First-principles data

Ga₇SbB₈F₃₂ in #121 by DFT-r2SCAN => magnetic moment per atom 0.00 μB per atom
Tb₂Pb₂O₇ in #227 by r²SCAN+rVV10 (remark: 4f moments left out) => magnetic moment per atom 0.00 μB per atom
BeMg₂₄Ca₇O₃₂ in #8 by r²SCAN0 => magnetic moment per atom 0.00 μB per atom
PdDy₂Tb in #62 by DFT-r2SCAN (remark: 4f moments left out) => magnetic moment per atom 0.15 μB per atom